PET-MAD-S 1.6 (machine-learned potential) run on ZrN (zirconium mononitride) [P6₃/mmc, #194], -1.5% biaxial strain in the (0001) plane finished: energy relative to the unstrained structure = 9.410 meV/atom, mean in-plane stress (negative in compression) = -8.563 GPa
PW91 run on In5P3As2 [R3m], at 6 GPa finished: volume per atom = 25.7 Å³/atom
DFT-PBE run on In₂O (indium(I) oxide) [Pn3̄m, #224] finished: DOS near E_F (about ±0.2 eV) = 0.551 states/eV per atom
GLLB-SC run on cubic perovskite lead hafnate, at 3 GPa finished: directionally averaged hole effective mass (harmonic mean) = 0.612 m₀